Simulation summary

Compound & Case & Theory & Remark & O 1s BE shift (initial state only) vs. mean O BE of the defect-free film [eV] & O 1s binding energy shift without final-state effects, relative to the same atom in the absence of the defect [eV] \\
\hline
low-density amorphous InGaZnO$_{4}$ (5.24 g/cm³) & O atom (bonded to 3 In and 1 Ga; 3.10 Å from the defect) at an O vacancy holding one H (charge +1; as H on metal; the missing O was bonded to 1 In, 1 Ga and 1 Zn; nearest metals Zn at 1.9 Å, In at 2.2 Å, Zn at 2.7 Å, Ga at 2.9 Å and In at 3.2 Å) & r2SCAN meta-GGA & not checked against measurements; a learned potential made the glass; without the cell's charged background, about 0.2 eV higher per unit of positive charge; with the core hole its sign may differ & 0.46 & 0.11 \\